Calculated properties

With r2SCAN meta-GGA, we obtain for CuFeBr₂I₂ (space group C2, monoclinic) a formation energy from the elements of -0.6 eV per atom.